Calculated properties

- C$_{3}$H$_{3}$O$_{3}$N$_{2}$Br (P2$_{1}$/m, monoclinic): r2SCAN+rVV10 shifted to the HSE06 gap long-wavelength refractive index 1.79, ε$_{∞}$ 3.21, real refractive index (589 nm) 1.84, long-wavelength birefringence 0.454, birefringence Δn at 589 nm 0.513, Abbe's number 23
- Sr$_{2}$InUS$_{6}$ (R3, rhombohedral): r2SCAN+rVV10 shifted to the HSE06 gap long-wavelength refractive index 2.42, ε$_{∞}$ 5.85, real refractive index (589 nm) 2.58, long-wavelength birefringence 0.022, birefringence Δn at 589 nm 0.021, photon energy hν at the 1 per micron onset of direct absorption 2.95 eV